Computed values

| Formula | Space group | System | Functional | Result |
|---|---|---|---|---|
| Ca2CdSb2 | No. 36 | temperature: 300 | r2SCAN+rVV10 | lattice thermal conductivity in its best direction at 300 K by the Boltzmann equation in r2SCAN 1.00 W/(m K); mean lattice thermal conductivity with one isotope of each element at 300 K by the Boltzmann equation in r2SCAN 0.73 W/(m K); share of the heat-carrying phonons' scattering that is by four-phonon collisions at 300 K by the Boltzmann equation in r2SCAN 24.9 %; free path beyond which half of the heat is carried at 300 K by the Boltzmann equation in r2SCAN 14.8 nm; lattice thermal conductivity along a at 300 K by the Boltzmann equation in r2SCAN 1.00 W/(m K); lattice thermal conductivity along b at 300 K by the Boltzmann equation in r2SCAN 0.57 W/(m K) |
| LiCo(PO4)F | P-1 | - | r2SCAN+U | theoretical band gap 1.59 eV |
| CsRb4SnP3 | No. 14 | - | r2SCAN+rVV10 | theoretical band gap 0.98 eV |
| Ga4TiO8 | C2/m | - | Boltzmann equation in the hybrid HSE06 | share of the lattice thermal conductivity that is tunnelling between modes at 300 K by the Boltzmann equation in HSE06 5.05 %; ratio of the lattice thermal conductivity in HSE06 at 300 K in the best direction to that in the worst 3.3; lattice thermal conductivity in HSE06 at 300 K in the worst direction 5.27 W/(m K); mean width of the phonons, as a share of their frequency, in HSE06 at 300 K 2.4 %; mean lattice thermal conductivity at 300 K by the Boltzmann equation in HSE06 10.19 W/(m K) |
| RhTaO4 | No. 109 | - | r²SCAN | shear modulus 94 GPa; Young's modulus 250 GPa |
| Zr5Si4 | P41212 | (221) surface | r²SCAN | surface energy 1.93 J/m² |
| MgHfN2 | No. 166 | temperature: 300, carriers: holes, doping: 19 | r²SCAN | electronic permittivity, as AMSET was given it 7.2 |
| MoZn2 | No. 194 | - | r²SCAN | phonon-limited resistivity at 300 K along the best direction in r2SCAN 31.19 μΩ cm; ratio of the highest to the lowest resistivity by direction in r2SCAN 1.88; phonon-limited resistivity at 77 K by Ziman's formula in r2SCAN 7.23 μΩ cm; rise of the phonon-limited resistivity with temperature at 300 K in r2SCAN 0.360 % per K; Drude lifetime of the electrons at 300 K in r2SCAN 8.2 fs; plasma energy in r2SCAN 3.62 eV |